compound  space group  case  method  theoretical energy gap [eV]
InBN2  P-4m2  -1.5% biaxial strain parallel to (110)  r²SCAN  1.17